When F substituting for O (site 7 of 8) in CaLa3Ti4O12 (space group Pm) (1 in 24) is calculated with r2SCAN, the substitution energy is 1.06 eV.
When Pt7Zn2 (space group P-31m) is calculated with HSEsol, the density of states within about 0.4 eV of the Fermi level is 0.537 states/eV per atom.
We ran r²SCAN+rVV10 on the point defect V_Nb⁰ in Nb4NiGa (space group P4/mcc) (24-atom simulation cell, with respect to the elemental phases) and found that its formation energy is 3.60 eV.
We ran r2SCAN on tantalum-site vanadium (site 1 of 3) in 4H(a)-TaSe2 (1 of 12 replaced) and found that its largest spin moment on one atom is 1.742 μB.